Within PET-OMat-S (machine-learned potential), an ultrathin sheet of Nb3S3Te2Se (remark: doubtful: the cell and its end members may not have kept one structure) is found to have a ΔE_mix vs. isostructural 2D NbSSe and 2D NbSTe of 0.586 meV per atom.